Crystal	Theory	Result
substitutional Ga at the Sc site 4.9 Å below the Al/Sc-terminated Al3Sc(111) surface	rev-vdW-DF2	height of Ga above the clean surface's top atoms -4.82 Å; displacement of Ga from the lattice site 0.10 Å; distance from Ga to the nearest Al 2.84 Å; Bader charge of Ga -0.47 e; largest displacement of a host atom 0.05 Å
Ga replacing one Si atom in the outermost atomic layer of the Si-terminated (112) surface of tetragonal WSi2	rev-vdW-DF2	height of Ga above the clean surface's top atoms 0.13 Å; displacement of Ga from the lattice site 0.15 Å; distance from Ga to the nearest W 2.60 Å; distance from Ga to the nearest Si 2.64 Å; Bader charge of Ga 0.21 e; largest displacement of a host atom 0.10 Å